Calculated properties

CaMgSbCl (space group R-3m), on the lattice of CaMgAsCl | DD-r2SCANH+SOC | calculated energy band gap 2.20 eV